## Cu₂MgMn₃O₈ (space group R3̄m, no. 166)
PET-OMat-S (machine-learned potential) results
lowest optical phonon at the zone centre (negative if imaginary): -81.54 cm⁻¹

## Li₂HfTeO₆ (space group R3, no. 146)
MACE-MPA-0+D3(BJ) (machine-learned potential) results
lowest optical phonon at the zone centre (negative if imaginary): 152.7 cm⁻¹

## LiCaAlP₂ (space group Pmmm, no. 47)
DFT (PBE) results
lowest optical phonon at the zone centre (negative if imaginary): 95.29 cm⁻¹

## SiGe₇ (space group Pmm2, no. 25), strained +2.25% in shear between [100] and [010]
MACE-MPA-0 (machine-learned potential) results
lowest optical phonon at the zone centre (negative if imaginary): 79.81 cm⁻¹

## InGaTe₂ (space group P6̄m2, no. 187)
DFT-LDA results
lowest optical phonon at the zone centre (negative if imaginary): 13.26 cm⁻¹

## Ca₂OsH₆ (space group Fm3̄m, no. 225), +1% biaxial strain parallel to (110)
MACE-MPA-0 (machine-learned potential) results
lowest optical phonon at the zone centre (negative if imaginary): 137.2 cm⁻¹

## Ge₅Si₃ (space group P3m1, no. 156), +1.5% biaxial strain parallel to (0001)
PET-MAD-S 1.6 (machine-learned potential) results
lowest optical phonon at the zone centre (negative if imaginary): 58.38 cm⁻¹

## stishovite (SiO2) (space group P42/mnm), at 5 GPa
rigid-ion Morse (force field) results
lowest optical phonon at the zone centre (negative if imaginary): 272.7 cm⁻¹